DFT results

Q: What does r²SCAN with half a core hole give for an O atom (neighbours Ga at 1.89 Å (which has 4 O), In at 2.10 Å (5 O), In at 2.11 Å (6 O)) in low-density amorphous InGaZnO4 (5.53 g/cm³) (quenched structure 2, no defects, broadening of 1 eV, energy axis shifted so the ZnO peak matches experiment) (remark: such values missed their lab check; a learned potential made the glass)?
A: The oxygen K-edge XAS onset (0.25 Mb cross-section threshold) is 531.76 eV, the spectral centroid Ec of the oxygen K-edge absorption in the range 528 to 548 eV is 538.58 eV, the location of the 1st of 4 maxima in the O K-edge absorption cross-section is 533.5 eV, the absorption peak position E_peak at the O K edge (peak 2 of 4) is 536.7 eV, the oxygen K-edge NEXAFS peak position (3rd peak out of 4) is 538.9 eV and the O K-edge NEXAFS peak position (4th of 4) is 546.9 eV.

Q: What does r²SCAN with a full core hole give for an O atom (neighbours Ga at 1.86 Å (which has 4 O), Ga at 1.89 Å (5 O), Ga at 2.09 Å (5 O)) in amorphous Ga2O3 (defect-free, quenched sample 3, 1 eV broadening, energy scale calibrated to ZnO's measured peak) (remark: such values missed their lab check; a learned potential made the glass)?
A: The oxygen K-edge XAS onset (0.25 Mb cross-section threshold) is 532.54 eV, the spectral centroid Ec of the oxygen K-edge absorption in the range 528 to 548 eV is 538.57 eV, the location of the 1st of 2 maxima in the O K-edge absorption cross-section is 534.2 eV and the absorption peak position E_peak at the O K edge (peak 2 of 2) is 537.9 eV.

Task: estimate the r²SCAN with half a core hole result for an O atom (neighbours Zn at 1.95 Å (which has 5 O), In at 2.14 Å (5 O), In at 2.26 Å (5 O), In at 2.28 Å (5 O)) in amorphous 4:2:3 indium-gallium-zinc oxide (quenched structure 3, no defects, broadening of 1 eV, energy axis shifted so the ZnO peak matches experiment) (remark: such values missed their lab check; a learned potential made the glass).
Answer: oxygen K-edge XAS onset (0.25 Mb cross-section threshold) 531.56 eV, spectral centroid Ec of the oxygen K-edge absorption in the range 528 to 548 eV 538.46 eV, location of the 1st of 4 maxima in the O K-edge absorption cross-section 534.6 eV, absorption peak position E_peak at the O K edge (peak 2 of 4) 536.9 eV, oxygen K-edge NEXAFS peak position (3rd peak out of 4) 541.3 eV and O K-edge NEXAFS peak position (4th of 4) 545.7 eV

Task: estimate the LAK with a full core hole on r²SCAN geometries result for an O atom (neighbours Ga at 1.92 Å (which has 4 O), In at 2.07 Å (5 O), In at 2.24 Å (6 O)) in amorphous ternary oxide containing indium and gallium in a mole ratio of 3 to 1 (quenched structure 3, no defects, broadening of 1 eV, energy axis shifted so the ZnO peak matches experiment) (remark: such values missed their lab check; a learned potential made the glass).
Answer: oxygen K-edge XAS onset (0.25 Mb cross-section threshold) 531.59 eV, spectral centroid Ec of the oxygen K-edge absorption in the range 528 to 548 eV 537.92 eV, location of the 1st of 3 maxima in the O K-edge absorption cross-section 533.3 eV, absorption peak position E_peak at the O K edge (peak 2 of 3) 535.2 eV and oxygen K-edge NEXAFS peak position (3rd peak out of 3) 537.5 eV

Task: estimate the r²SCAN with half a core hole result for an O atom (neighbours Zn at 1.94 Å (which has 4 O), In at 2.14 Å (6 O), In at 2.22 Å (5 O), Ga at 2.24 Å (5 O)) in amorphous In-Ga-Zn oxide (In:Ga:Zn = 2:2:1) (defect-free, quenched sample 1, 1 eV broadening, energy scale calibrated to ZnO's measured peak) (remark: such values missed their lab check; a learned potential made the glass).
Answer: oxygen K-edge XAS onset (0.25 Mb cross-section threshold) 531.54 eV, spectral centroid Ec of the oxygen K-edge absorption in the range 528 to 548 eV 538.42 eV, location of the 1st of 4 maxima in the O K-edge absorption cross-section 533.5 eV, absorption peak position E_peak at the O K edge (peak 2 of 4) 537.4 eV, oxygen K-edge NEXAFS peak position (3rd peak out of 4) 539.5 eV and O K-edge NEXAFS peak position (4th of 4) 544.0 eV

Q: What does LAK with a full core hole on r²SCAN geometries give for an O atom (neighbours In at 2.15 Å (which has 5 O), In at 2.21 Å (6 O), In at 2.26 Å (6 O), In at 2.45 Å (5 O)) in amorphous In-Zn oxide (In:Zn = 1:1) (defect-free, quenched sample 2, 1 eV broadening, energy scale calibrated to ZnO's measured peak) (remark: such values missed their lab check; a learned potential made the glass)?
A: The oxygen K-edge XAS onset (0.25 Mb cross-section threshold) is 531.23 eV, the spectral centroid Ec of the oxygen K-edge absorption in the range 528 to 548 eV is 537.86 eV, the location of the 1st of 3 maxima in the O K-edge absorption cross-section is 533.0 eV, the absorption peak position E_peak at the O K edge (peak 2 of 3) is 537.6 eV and the oxygen K-edge NEXAFS peak position (3rd peak out of 3) is 546.7 eV.

Q: What does r²SCAN with a full core hole give for an O atom (neighbours Ga at 1.82 Å (which has 4 O), Zn at 1.92 Å (4 O), In at 2.15 Å (4 O); 2.68 Å from the defect) at an O vacancy (charge +2; the missing O was bonded to 2 Ga and 1 Zn; nearest metals Zn at 2.6 Å, Ga at 3.0 Å, Zn at 3.1 Å, Ga at 3.1 Å and In at 3.1 Å) in amorphous 1:1:4 indium-gallium-zinc oxide (1 eV broadening applied, energy calibrant: measured ZnO peak) (remark: such values missed their lab check; a learned potential made the glass; includes a lasting rearrangement of the glass)?
A: The oxygen K-edge XAS onset (0.25 Mb cross-section threshold) is 532.03 eV, the spectral centroid Ec of the oxygen K-edge absorption in the range 528 to 548 eV is 538.61 eV, the location of the 1st of 2 maxima in the O K-edge absorption cross-section is 535.4 eV and the absorption peak position E_peak at the O K edge (peak 2 of 2) is 546.5 eV.

Task: estimate the r²SCAN with a full core hole result for an O atom (neighbours In at 2.11 Å (which has 5 O), In at 2.15 Å (6 O), In at 2.31 Å (6 O)) in amorphous 5:1:3 indium-gallium-zinc oxide (quenched structure 1, no defects, broadening of 1 eV, energy axis shifted so the ZnO peak matches experiment) (remark: such values missed their lab check; a learned potential made the glass).
Answer: oxygen K-edge XAS onset (0.25 Mb cross-section threshold) 531.31 eV, spectral centroid Ec of the oxygen K-edge absorption in the range 528 to 548 eV 537.93 eV, location of the 1st of 2 maxima in the O K-edge absorption cross-section 532.9 eV and absorption peak position E_peak at the O K edge (peak 2 of 2) 536.1 eV